CdZnTe2 (R3m), -2% biaxial strain in the (0001) plane; PET-OMat-S (machine-learned potential); volume 32.0 Å³ per atom
OsTl2Br6 (Fm-3m, #225); MACE-MPA-0 (machine-learned potential); volume 33.3 Å³ per atom
CuCo (P63/mmc, #194); PBE; net moment 0.76 μB per atom
InGa3N4 (Cm), +3% biaxial strain in the (100) plane; PBEsol; lattice constant a 11.99 Å; lattice constant b 3.364 Å; lattice constant c 5.849 Å; density 6.115 g/cm³; mean distance to the nearest neighbour 1.986 Å; shortest distance from Ga to its first shell of neighbours 1.940 Å